First-principles data

[DD-RSH-CAM] rhombohedral dibismuth tritelluride, Ni interstitial (Niᵢ) (remark: this charge state isn't settled): Ni–Te nearest-neighbour bond length for charge +2 = 2.62 Å